First-principles data

When gaseous GeCl3(NiPr2) (name: trichloro(diisopropylamino)germane) is calculated with G0W0@ωB97X-D3(BJ)//ωB97X-D3(BJ) (remark: not checked against measurements), the E_B of occupied level 19 (numbered from the HOMO, degenerate levels grouped) is 20.3 eV, the E_B of occupied level 20 (numbered from the HOMO, degenerate levels grouped) is 22.6 eV, the E_B of occupied level 21 (numbered from the HOMO, degenerate levels grouped) is 23.7 eV, the E_B of occupied level 22 (numbered from the HOMO, degenerate levels grouped) is 24.9 eV, the E_B of occupied level 23 (numbered from the HOMO, degenerate levels grouped) is 25.2 eV and the E_B of occupied level 24 (numbered from the HOMO, degenerate levels grouped) is 26.0 eV.
We ran HSE06 on a defect pair of a Sc-for-Hf substitution and a Zr-for-Hf substitution in polar orthorhombic hafnium oxide (space group #29) (charge 0, spin 1/2, about C1 symmetry, nucleus: Hf with 7 O at 2.03 to 2.24 Å, 2.24 Å from the atom with the most spin) (remark: the electron may be partly the host's own) and found that its spin-up minus spin-down electron count in the atom's Voronoi cell is -0.010 electrons, its p-orbital spin population in the atom's PAW sphere is -0.001 electrons and its integrated d spin density inside the atomic PAW sphere is -0.010 electrons.
When arsenic diffusion in bulk face-centered cubic rhodium is calculated with r²SCAN (remark: this method missed its lab check), the total activation energy for diffusion is 2.74 eV.
When near-interface V_Si in a SiO2/Si0.5Ge0.5(001) stack (Si0.5Ge0.5 strained to Si) (0.6 Å from interface 1 in a-SiO2, coordinated by 1 Ge, 2 O and 1 Si) is calculated with HSE06 (remark: one site in one model; its rebonding leaves an atom further out short of a bond; not converged with the cell's size; this method missed its lab check), the vertical trap level above E_V of Si0.5Ge0.5, charge state 0 → -1 is 0.32 eV, the E(q = -1, geometry of q = 0) − E(q = -1, relaxed geometry) is 0.27 eV, the vertical trap level above E_V of Si0.5Ge0.5, charge state -1 → 0 is -0.13 eV, the E(q = 0, geometry of q = -1) − E(q = 0, relaxed geometry) is 0.18 eV and the offset ΔQ of the potential energy minima in the configuration coordinate diagram, 0/-1 is 3.2 amu^½ Å.
When an Y-for-Sn substitution in tetragonal rutile tin dioxide (charge 0, spin 1/2, about Cs symmetry, nucleus: Sn with 6 O at 1.99 to 2.14 Å, 2.14 Å from the atom with the most spin) is calculated with PBEsol on HSE06 geometries (remark: the isotropic part lacks core polarization), the Fermi contact term of the ¹¹⁹Sn hyperfine interaction is 130 MHz and the ¹¹⁹Sn dipolar hyperfine coupling T (A∥ = a_iso + 2T) is 2.58 MHz.
We ran r2SCAN on r2SCAN+rVV10 geometries on an O atom (in C9H21O3Ti; bonded to C and Ti; accepting an H bond from O; one of 3 alike) of the adsorbed product of the step O-H* + Ti(OiPr)4 → O-Ti(OiPr)3* + iPrOH on OH-terminated amorphous Ta2O5 (4.7 OH nm⁻²) (θ = 0.79 nm⁻²) (remark: one small patch, and a learned potential made the glass; the surface is metastable, as it has a lower form; the product may have lower forms) and found that its Q_Bader of O (ground state) is -1.12 e, its Bader charge on core-ionised O, counting the hole's positive charge is -0.70 e, its core-hole-induced increase in the adsorbate's Bader electron count (overestimates CT) is 0.20 and its peak-to-peak variation of the initial-state oxygen 1s shift among like atoms is 0.14 eV.
When the aqueous cleavage of the Si-N bond of SiCl(OH)2-NHSiH3 (a cluster model of nitride with leftover Cl) by HF with HCl (1 M pre-complexed etchant, +3 explicit H2O, associative route) is calculated with ωB97M-V/C-PCM//B3LYP-D4 (remark: this method missed its lab check), the Gibbs free energy of the reactant complex relative to the separated reactants at 25 °C is 14.6 kJ/mol, the Gibbs free energy of the first transition state (Si-F bond formation) relative to the separated reactants at 25 °C is 39.7 kJ/mol, the free energy ΔG of the reaction intermediate referenced to infinitely separated reactants (adduct, 25 °C) is -26.6 kJ/mol, the ΔG of TS2 vs. separated reactants (Si–N cleavage, 25 °C) is -5.3 kJ/mol and the free energy of the product complex with respect to the isolated reactants at 25 °C is -75.2 kJ/mol.
When a gain peak (mostly the symmetric C-H stretch of CH3 bonded to Si) in the infrared difference spectrum (after less before, reacting groups only, field normal to the surface, 20 cm-1 line width) of the step SiMe3* → SiMe2* + Me* (earlier: SiMe3(NMe2) dissociates at its bond to NMe2) on bare Ru(0001) (1.0 nm² cell) is calculated with r2SCAN+rVV10 (remark: such values missed their lab check in r2SCAN+rVV10; the product may have lower forms), the harmonic wavenumber is 3006 cm-1.
We ran r2SCAN+rVV10 on a surface N atom (bonded to 2 H, and to Ru of the adsorbate; 0.7 Å above the adsorbate-free surface's top heavy atom) beside reacted RuO4 (turned into H2NO4Ru (with NH2 from the slab, on Si)) on amorphous Si2N2O surface bearing 1.7 NH2, 3.4 OH and 3.4 NH nm⁻² (θ = 0.85 nm⁻²) (remark: one small patch, and a learned potential made the glass; the surface is metastable, as it has a lower form; other products may be lower) and found that its smallest bond length d(N–H) is 1.01 Å, its longest N-H bond distance is 1.02 Å and its surface–adsorbate N–Ru bond length is 1.90 Å.
We ran r²SCAN on cubic copper(I) iodide (space group #216) (pure shear stress on the (111) plane in the [11-2] direction) (remark: on a k-mesh that may miss the band edges) and found that its theoretical energy gap E_g at a shearing strain of 38.5% is 1.38 eV, its theoretical energy gap E_g at a shearing strain of 42% is 1.26 eV, its theoretical energy gap E_g at a shearing strain of 45.5% is 1.15 eV, its theoretical energy gap E_g at a shearing strain of 46.4% is 1.13 eV, its theoretical energy gap E_g at a shearing strain of 47.2% is 1.12 eV and its theoretical energy gap E_g at a shearing strain of 48.1% is 1.12 eV.
When a Te-for-O substitution in bixbyite indium oxide (spin magnetic moments of 0 and 1 μB in charge states +4 and +3, respectively) is calculated with DD-r2SCAN (remark: it has rearranged away from the named sites; one charge is never the lowest (negative U)), the generalized coordinate change ΔQ, charge states +4/+3 is 4.60 amu^½ Å and the maximum ionic displacement between the +4 and +3 charge states is 0.34 Å.
We ran rev-vdW-DF2 with HSE06 band edges on a Rh-for-Ge substitution in quartz-type germanium dioxide (chemical potentials referenced to the elemental phases) (remark: not checked against measurements) and found that its energy of defect formation with the Fermi level at the gap centre is 5.45 eV and its favored charge state for the Fermi level at the gap center is 0.00 e.
We ran PBEsol on HSE06 geometries on a defect pair of a P-for-Si substitution and a P-for-Si substitution in tetragonal hafnium silicate (space group #141) (charge -1, spin 1/2, about C1 symmetry, nucleus: O with 1 P at 1.72 Å and 2 Hf at 2.11 to 2.12 Å, 1.72 Å from the atom with the most spin, the higher in isotropic coupling's size of 2 such) (remark: this charge is never the stable one) and found that its ¹⁷O Fermi contact term is -94.4 MHz, its ¹⁷O anisotropic hfi parameter (A∥ − a)/2 is -15.2 MHz, its ¹⁷O quadrupolar coupling constant C_Q is -3.65 MHz and its spin-up minus spin-down electron count in the atom's Voronoi cell is 0.107 electrons.
When a Ga atom (bonded to 5 O; to 4 O without the defect; 3.55 Å from the defect) at interstitial H (charge -1; as a hydroxyl; nearest metals Ga at 2.4 Å, Ga at 2.5 Å, Ga at 2.6 Å, Ga at 3.0 Å and In at 3.1 Å) in a-In–Ga–Zn–O with cation ratio In:Ga:Zn = 1:4:1 is calculated with r²SCAN (remark: not checked against measurements; a learned potential made the glass; metals trap two of the electrons, and in HSE06 such forms are almost never as stable as charge +1; without the cell's charged background, about 0.2 eV higher per unit of positive charge; with the core hole its sign may differ), the ΔE_B(Ga 1s, initial state) with respect to the pristine-film Ga average is -0.17 eV and the initial-state ΔBE(Ga 1s) vs. the same atom without the defect is -0.02 eV.
We ran ωB97M-V//r2SCAN+rVV10 on the reaction Al* + 3 F* + 2 CH3CN(g) → AlF3(CH3CN)2(g) at the added Al atom (originally bonded to 5 F) on α-AlF3(01-12) with one added AlF3 unit (1.92 nm² cell) (remark: not checked against measurements) and found that its ΔE_rxn per atom removed (overall reaction) is 1.50 eV.
When an ordered monolayer of the phosphonic acid C18H39O3P (R-PO(OH)2 → RPO3* + H2, R = octadecyl) on bare (110) surface of NiAl (molecular coverage 4.33 nm⁻², 1 per periodic cell) is calculated with rev-vdW-DF2 (remark: this kind of calculation missed its lab check; such tilts were far too large), the cant angle of the chains from the surface normal is 41 deg.
When a defect pair of a Li-for-Mg substitution and a Na-for-Mg substitution in magnesium oxide (charge 0, spin 1, about C2v symmetry, nucleus: Mg with 6 O at 2.03 to 2.13 Å, 2.03 Å from the atom with the most spin, mean of 2 alike) is calculated with DD-PBE0 on HSE06 geometries (remark: HSE06, which gave the structure, may spread the hole too far), the magnesium-25 quadrupole coupling constant eQV_zz/h is -1.44 MHz and the spin-up minus spin-down electron count in the atom's Voronoi cell is -0.004 electrons.
When CHOH on Mo(321) in the presence of preadsorbed Cp (2.4 × 10¹⁴ cm⁻²) (1.67 nm² of surface per periodic cell) is calculated with rev-vdW-DF2 (remark: the layer has a lower arrangement that the search missed), the net atoms-in-molecules (AIM) charge of the adsorbate is -0.82 e, the work function change upon adsorption, ΔΦ is 0.05 eV and the maximum harmonic vibrational wavenumber of the adsorbate is 3169 cm-1.
When a Br atom (bonded to Si, and to Ir of the surface; one of 3 alike) of intact adsorbed SiBr4 on Ir(111), with a quarter layer of O in fcc hollows (2×2) (coverage 0.98 per nm²) is calculated with RPBE ΔSCF on r2SCAN+rVV10 geometries (remark: its lab check passed, but had no case like this; at best metastable, as a reacted form is lower), the E_B(Br 3d5/2) (E_F = 0, calibrated to one experimental line) is 68.75 eV.
We ran r2SCAN+rVV10 on the removal of one surface atom as GeCl(g) on (2×1) Ge(100) with H on every dimer atom, one each, after 4.7 nm⁻² of the H is displaced by Cl (simulation cell with a 1.28 nm² cross-section parallel to the surface) (remark: not checked against measurements; an upper bound) and found that its lowest-energy removal cost among the sites examined, any ligands taken off the surface is 4.80 eV.
We ran HSE06//r2SCAN+rVV10 on the removal of one surface atom as CI4(g) on H-covered 4H-SiC(000-1) face (H:C = 1:1 in the top layer) after 9.2 H per nm² are replaced by I (simulation cell with a 0.98 nm² cross-section parallel to the surface) (remark: not checked against measurements; an upper bound; on the hexagonally stacked one of this polytype's two terraces; this coverage is unstable against its neighbours, or a lower structure was missed) and found that its lowest-energy removal cost among the sites examined, any ligands taken off the surface is -0.55 eV.
We ran rev-vdW-DF2 on a 180°-twisted heterobilayer of MgCl2 atop PtS2 sliding from the stacking sequence AbC AcB to AbC BaC (site order bottom to top, uppercase = anion, coherently strained layers) (remark: not checked against measurements) and found that its lattice constant a is 3.574 Å, its Δ(V_vac,top − V_vac,bottom) is -55.8 mV, its switchable out-of-plane polarization P_2D (half the absolute change in dipole per area) is 0.247 pC/m and its peak interlayer shear stress out of AbC AcB stacking is 286 MPa.
We ran r²SCAN on an O atom (bonded to 1 In and 3 Zn; 3.88 Å from the defect) at interstitial H (charge -1; as a hydroxyl; nearest metals Zn at 2.4 Å, Zn at 2.4 Å, Zn at 2.7 Å, Zn at 2.8 Å and Zn at 2.9 Å) in amorphous indium zinc oxide with an atomic In:Zn ratio of 1:3 (remark: not checked against measurements; a learned potential made the glass; it may ionize in a larger cell; metals trap two of the electrons, and in HSE06 such forms are almost never as stable as charge +1; includes a lasting rearrangement of the glass; without the cell's charged background, about 0.2 eV higher per unit of positive charge; with the core hole its sign may differ) and found that its ΔE_B(O 1s, initial state) with respect to the pristine-film O average is 0.00 eV and its initial-state ΔBE(O 1s) vs. the same atom without the defect is 0.14 eV.
When a C adatom with one dangling bond and three Si back-bonds, positioned over a second-layer C, near the 4H-SiC/SiO2 interface on the polar faces (0.5 Å into the amorphous SiO2 from interface 1, the Si face, (0001), of 4H-SiC against SiO2, total charge 0, reaction: C• + H2 → C-H + H) is calculated with r2SCAN+rVV10 (remark: one path at one site in one model; the same calculation in HSE06 missed its lab check), the reaction energy from isolated reactants to isolated products is 0.05 eV.
When gaseous ZrCl4(NCMe) (name: (acetonitrile)tetrachlorozirconium) is calculated with binary-encounter-Bethe (BEB) theory on G0W0 levels//ωB97X-D3(BJ) (remark: not checked against measurements), the maximum total EI cross section is 24.8 Å² and the electron impact energy at maximum σ_ion is 70 eV.
We ran harmonic transition-state theory on RPBE//rev-vdW-DF2 on SiHI3* → SiHI2* + I* on the Ni-terminated (100) surface of δ-Ni2Si (b < a < c setting) with 2.9 PF3/nm² preadsorbed (1.05 nm² of surface per periodic cell) (remark: the layer rearranges into a higher form than its reference, and a lower one may exist) and found that its common logarithm of the rate constant of the back reaction in s⁻¹ per site, at 300 °C and unit coverages is 2.2 and its log10 γ (reaction probability per gas-phase collision with the surface, no blocking by the layer, 300 °C) is -6.0.
When oxygen vacancy in low-density amorphous InGaZnO4 (4.75 g/cm³) (model 8 (168 atoms/cell)) is calculated with HSE06 + transition-state theory with r2SCAN prefactors (remark: a learned potential made the glass; not checked against measurements; corrected for the glass's own relaxation; a lower path may be missing), the Arrhenius activation energy of the defect diffusivity (q = +2, 100–400 °C) is 1.36 eV and the log10 of the pre-exponential factor of the diffusion coefficient in cm²/s, q = +2, from 100 to 400 °C is -2.6.
When an O vacancy near the interface in HfO2/SiO2/Si(110) (within the amorphous SiO2 layer adjoining the upper (110) silicon surface, at a distance of 0.2 Å from interface 1, 2 Si in the site's first shell) is calculated with HISS (remark: one site in one model; the same calculation in HSE06 missed its lab check), the Hubbard U of the defect level, U_eff, with q = 0 as the middle charge state is 5.76 eV.
We ran harmonic transition-state theory on rev-vdW-DF2 on the NH2* + O* → NH* + OH* step on Al-terminated ZrAl3(110) with the D0₂₃ structure (remark: this method missed its lab check on barriers) and found that its log₁₀(k_1/s⁻¹), forward step, per site with θ = 1 for each adsorbed reactant, T = 200 °C is 0.4, its log₁₀(k_1/s⁻¹), forward step, per site with θ = 1 for each adsorbed reactant, T = 300 °C is 2.6, its log₁₀(k_1/s⁻¹), forward step, per site with θ = 1 for each adsorbed reactant, T = 400 °C is 4.1 and its common logarithm of the rate constant of the back reaction in s⁻¹ per site, at 300 °C and unit coverages is 7.7.
When the etch step (*Ge)2(*GeF)SiF + F2(g) → (*Ge)(*GeF)SiF2 + *GeF (F2 breaking the Si-Ge back bond; Ge in place of three of the site's Si neighbours) on F-Si(100) surface (2×1, 1 F on each dimer atom) (computational cell spanning 1.18 nm² in the surface plane) is calculated with HSE06-D3(BJ)//r2SCAN+rVV10 (remark: its k-points omit Γ, so the gap may be too wide), the theoretical pre-reaction bandgap of the thin slab with surface states is 1.89 eV, the highest occupied level of the slab relative to the vacuum level before reaction is -7.19 eV, the slab LUMO energy vs. vacuum before the reaction step is -5.30 eV, the theoretical band gap E_g of the thin slab after reaction (surface states included, any gas-phase product removed) is 2.07 eV, the E_HOMO − E_vac of the slab (after the step, any gaseous product desorbed) is -7.37 eV and the lowest unoccupied energy level of the slab relative to vacuum after the reaction step and removal of any gaseous product is -5.30 eV.
When AlSb (F-43m) with Zn on 3.12% of the Al sites (5.4×10²⁰ cm⁻³) (periodic array of neutral dopants, at the undoped r2SCAN+rVV10 lattice, no spin-orbit coupling) is calculated with HSE06 on r2SCAN geometries (remark: not checked against measurements), the change in VBM energy due to doping, with the host atom cores as reference is 0.103 eV, the VBM spectral weight is 97 %, the Zn character at the top of the valence band is 1.4 %, the energy shift of the bottom of the conduction band on doping, with the cores of the host atoms lined up is 0.051 eV, the spectral weight retained by the conduction band edge is 99 % and the fraction of the conduction band edge state on zinc is 0.7 %.
When Ca-doped layered hexagonal ZnO (8.33% of cation sites, layers held flat) (on a wurtzite-phase (0001) template at -2% epitaxial strain, single quasirandom Zn44Ca4O48 supercell) is calculated with r2SCAN+rVV10, the cell volume per cation is 23.65 Å3, the axial ratio c/a is 1.658 and the mean biaxial stress (tension positive) is -14.3 GPa.